DFT results

With Boltzmann equation in r2SCAN, we obtain for orthorhombic Y$_2$MnS$_4$ in Cmc2$_1$, #36 a proportion of κ$_L$ due to wave-like phonon tunnelling at 300 K (Boltzmann equation, r2SCAN) of 13.68 % and an average phonon linewidth-to-frequency ratio at 300 K from the Boltzmann transport equation with r2SCAN of 3.44 %.

Calculations on LiAsF6 in R-3 with r2SCAN+rVV10 yield a crystallographic density D$_x$ of 3.70 g/cm³, an energy relative to competing phases of -141 meV/atom and a cohesive energy (E$_{coh}$) of 3.88 eV atom⁻¹.

Calculations on orthorhombic Fe$_5$CoGa$_2$ in Pbam, #55 with DFT (r2SCAN) yield a maximum atomic magnetic moment μ$_{max}$ of 2.72 Bohr magnetons, a μ_0M_s of 1.72 T, a magnitude of the spin polarization at the Fermi level of 1 % and an energy by which FM order is favored over the best competing order of 135 meV per magnetic atom.

With DFT (r2SCAN), we obtain for cubic Zn$_4$B$_6$O$_{13}$ in I-43m, #217 a crystallographic density D$_x$ of 4.27 g/cm³, an energy relative to competing phases of -39 meV/atom and a cohesive energy (E$_{coh}$) of 5.78 eV atom⁻¹.

With the Boltzmann equation for a metal (on r2SCAN's electron-phonon coupling, with PBEsol's spin-orbit correction), we obtain for orthorhombic Hf$_3$AlO in Cmcm, #63 an electronic mean free path ℓ at T = 300 K from r²SCAN, with any spin–orbit coupling correction included of 4.2 nm, a phonon-limited electrical resistivity at 300 K of 45.59 μΩ-cm, a r2SCAN resistivity of a square wire of width 8 nm at 300 K, including any spin-orbit correction of 32.2 μΩ-cm, a Drude momentum relaxation time of electrons at 300 K in r2SCAN, with any spin-orbit coupling correction included of 8.6 fs, a ratio of worst-direction to best-direction resistivity in r2SCAN, after any SOC correction of 5.07 and an electrical resistivity due to phonon scattering at 300 K in the direction of highest conductivity (r²SCAN plus any spin-orbit coupling correction) of 24.86 μΩ-cm.

Calculations on monoclinic Ho$_5$S$_7$ in C2/m, #12 with DFT (r2SCAN) yield a 633 nm reflectivity contrast between light polarizations of 7 points, an avg. imaginary dielectric constant from band-to-band transitions (800–2500 nm) of 3.3, an average C$_{abs}$/V of a small sphere in water (λ = 700–1350 nm) of 10.9 μm² per μm³ and an average C$_{abs}$/V of a small sphere in water (λ = 400–700 nm) of 2.7 μm² per μm³.

With r2SCAN+U, we obtain for triclinic Mn$_3$Cr(PO$_4$)$_4$ in P1, #1 (temperature: 300) (remark: without scattering by spins) a r2SCAN+U Boltzmann-transport lattice thermal conductivity κ$_l$ along the highest-κ direction at 300 K of 6.15 W/(m·K), an average κ$_L$ at 300 K without isotope scattering (r2SCAN+U, phonon BTE) of 5.88 W/(m·K), a BTE-calculated LTC along the a axis at 300 K using r2SCAN+U of 5.97 W/(m·K), a r2SCAN+U phonon thermal conductivity in the b direction at 300 K from the Boltzmann transport equation of 6.11 W/(m·K) and a κ$_L$ along c at 300 K (r2SCAN+U, phonon BTE) of 5.53 W/(m·K).

With r2SCAN, of the electrons alone, at long wavelengths, we obtain for AlS in R3m a birefringence δ of 0.384 and a n of 2.254.

Calculations on B19 Mg$_{0.5}$Cd$_{0.5}$ with G0W0@r2SCAN yield a hot-electron lifetime at 2 eV (G0W0) of 12.4 fs, an inelastic mean free path (IMFP) of 2 eV electrons from G₀W₀ of 17.4 nm, an inelastic mean free path (IMFP) of 5 eV electrons from G₀W₀ of 2.9 nm, a quasihole lifetime at 2 eV from one-shot GW of 9.5 fs and a hole IMFP at 2 eV (G0W0) of 12.7 nm.

With Boltzmann equation in r2SCAN+rVV10, we obtain for rhombohedral MgHgTeSe in R3m, #160 a proportion of κ$_L$ due to wave-like phonon tunnelling at 300 K (Boltzmann equation, r2SCAN) of 5.63 %, a max/min LTC anisotropy at 300 K (DFT-r2SCAN + BTE) of 2.13, a r2SCAN BTE phonon thermal conductivity κ$_{ph}$ in the direction of poorest heat conduction at 300 K of 0.91 W/(m·K), an average phonon linewidth-to-frequency ratio at 300 K from the Boltzmann transport equation with r2SCAN of 6.91 % and a Tr(κ$_L$)/3 at 300 K from DFT (r2SCAN) and the Boltzmann transport equation of 1.59 W/(m·K).

With a model fitted to full electron-phonon transport (PBEsol, on bands fitted to HSE06's), we obtain for orthorhombic distrontium silicide in Pnma, #62 (carriers: both) a maximum n-type power factor (direction-averaged, from a model fitted to full matrix elements) of 7.1 μW/(cm K²).

Calculations on monoclinic Eu$_2$Os$_2$B$_2$C in C2/m, #12 with DFT (r2SCAN) yield a shear modulus G of 48 GPa and a modulus of elasticity of 123 GPa.